DFT results

ScSbTe3 (space group #62) by r²SCAN+rVV10 → bulk elastic modulus 28 GPa